Computed values

According to r2SCAN, tetragonal Hf₂Al (I4/mcm, No. 140) has a density of states within about 0.2 eV of the Fermi level of 0.927 states/eV per atom.
According to r2SCAN, white tin (Sn) (ε = +1.5% along [100], all other strain components zero) has a density of states within about 0.2 eV of the Fermi level of 0.452 states/eV per atom, a mean Fermi velocity of 13.10 10⁵ m/s, an energy relative to the unstrained cell of 1.561 meV/atom and a uniaxial stress, positive in tension of 1.204 GPa.
According to PBEsol, monoclinic ordered LaAl₀.₂₅Ga₀.₇₅ (Cm, No. 8) has a density of states within about 0.2 eV of the Fermi level of 0.998 states/eV per atom.
According to PBEsol, trigonal SrMgPt₂Si₂ (P3̄m1, No. 164) has a density of states within about 0.2 eV of the Fermi level of 0.377 states/eV per atom, a shear modulus (Hill average) of 43.62 GPa, a Young's modulus (Hill average) of 114.0 GPa, an elastic constant C11 of 198.7 GPa, an elastic constant C12 of 87.57 GPa and an elastic constant C13 of 57.90 GPa.
According to PBEsol, Zr3W (Pm-3n) has a density of states within about 0.2 eV of the Fermi level of 1.464 states/eV per atom.
According to rSCAN, GaAlNAs (P2221) (-2% biaxial strain in the (010) plane) (remark: doubtful: the average over energy may be far from the value at the Fermi level itself, and can even change the other way) has a density of states within about 0.2 eV of the Fermi level of 0.152 states/eV per atom.
According to HSE06, monoclinic SnSbTe₃ (P2₁/m, No. 11) has a density of states within about 0.2 eV of the Fermi level of 0.427 states/eV per atom.
According to HSE06, orthorhombic Pb₂CGe (Fmm2, No. 42) has a density of states within about 0.2 eV of the Fermi level of 0.270 states/eV per atom and a mean Fermi velocity of 9.057 10⁵ m/s.
At the HSE06 level, TlInS (Cmcm) (on the lattice of KInS) shows a density of states within about 0.2 eV of the Fermi level of 0.088 states/eV per atom.
According to PBEsol, orthorhombic AgAlTe₂ (Pmn2₁, No. 31) ((100) biaxial strain, ε_∥ = +1.6%, ε_⊥ = 0) has a density of states within about 0.2 eV of the Fermi level of 0.028 states/eV per atom, an energy relative to the unstrained cell of 4.819 meV/atom and a mean in-plane stress, positive in tension of 1.548 GPa.
At the LDA level, trigonal Al₂B (P3̄m1, No. 164) (fixed Al₂C cell) shows a density of states within about 0.2 eV of the Fermi level of 0.351 states/eV per atom and a mean Fermi velocity of 8.897 10⁵ m/s.
At the LDA level, trigonal ordered HfS₁.₅Te₀.₅ (P3m1, No. 156) shows a density of states within about 0.2 eV of the Fermi level of 0.243 states/eV per atom.
According to r2SCAN, tetragonal ScAg₅ (P4/mmm, No. 123) has a density of states within about 0.2 eV of the Fermi level of 0.404 states/eV per atom, a Drude plasma energy (mean over directions) of 5.610 eV, a Drude plasma energy (in the basal plane) of 5.320 eV, a Drude plasma energy (along c) of 6.150 eV, a resistivity times mean free path, ρλ (mean over directions) of 11.73 10⁻¹⁶ Ω m² and a resistivity times mean free path, ρλ (in the basal plane) of 13.13 10⁻¹⁶ Ω m².
According to PBEsol, trigonal HfNb₂VN₄ (P3m1, No. 156) has a density of states within about 0.2 eV of the Fermi level of 0.249 states/eV per atom, a shear modulus (Hill average) of 184.4 GPa, a Young's modulus (Hill average) of 463.6 GPa, an elastic constant C11 of 580.3 GPa, an elastic constant C12 of 186.6 GPa and an elastic constant C13 of 169.8 GPa.
According to PBEsol, Sb3GaPAs3 (R3m) (on the lattice of In3GaPAs3) has a density of states within about 0.2 eV of the Fermi level of 0.405 states/eV per atom.
According to r2SCAN-L, rock-salt TiN (Fm3̄m, No. 225) has a density of states within about 0.2 eV of the Fermi level of 0.435 states/eV per atom and a mean Fermi velocity of 6.803 10⁵ m/s.